[r²SCAN] BaTaVO6 (space group P3, #143): no = 2.166, refractive index for light polarized along the c axis = 1.807
[r2SCAN and r2SCAN+rVV10] MgCdSeS (space group R3m, #160): no = 2.231, refractive index for light polarized along the c axis = 2.200